Calculations on a 2D form of Pb$_8$S$_4$TeSe$_3$ with SevenNet-l3i5 (machine-learned potential) yield an energy of mixing from Pb2SSe and Pb2STe as such sheets of -0.945 meV/atom.